{"formula": "complex of lanthanum and an adjacent fourfold-coordinated vacancy in HfO2 with Δμ(O) set to −1 eV", "xc": "VASP (PBEsol, Makov-Payne)", "depth of the first electron [eV]": 1.51, "relaxation energy of the first electron [eV]": 0.984}